Calculated properties

We ran MS-B86bl on a neutral In-on-As antisite (site 2 of 3) in As3 Ga7 In1 P5 [Cm] (32-atom simulation cell, with respect to the elemental phases) (remark: doubtful: it includes the strain energy of another functional's geometry) and found that its formation energy is 2.40 eV.
When a Bi2 O6 Sr1(101̄1) slab [P6₃/mcm] (d_slab = 6.6 Å) is calculated with HSE06, the electron affinity is 5.39 eV.
When Mg3AuZn8 [R3m] is calculated with PBEsol, the bulk modulus is 85 GPa.
When a neutral Mg-on-Zn antisite (site 1 of 3) in Cd1 Mg3 O7 Zn3 [R3m] (42-atom simulation cell) is calculated with r²SCAN, the mean outward shift of the defect site's first shell of neighbours is -0.009 Å and the largest shift of a host atom is 0.015 Å.